r2SCAN run on Rb₂PoBr₆ (space group Fm3̄m), In dopant on a Po site, 1/4 substitution finished: maximum spin magnetic moment on a single atom = 0.069 Bohr magnetons
PBEsol run on Sr2CrNbO6 (space group C2/m) (remark: not the ground state) finished: maximum spin magnetic moment on a single atom = 2.344 Bohr magnetons